[HSE06-D3(BJ)//r2SCAN+rVV10] amorphous SiO2 with 4.1 OH per 100 Å² of surface, reaction [CHO2]* + Hf(NMe2)4 → NMe2* + [CHO2]Hf(NMe2)3 (Hf(NMe2)4 = tetrakis(dimethylamido)hafnium) at a full inhibitor layer of HCOOH (bound by HCOOH + OH* → CHO2* + H2O; 4.1 per nm²), less one molecule per cell,, 1.45 nm² cell (remark: not checked against measurements; a higher saddle may lie on the way; one patch of a glass that a learned potential made; the slab has a lower form): transition-state energy (relative to the separated reactants) = 0.06 eV, activation barrier (from the adsorbed state) = 1.05 eV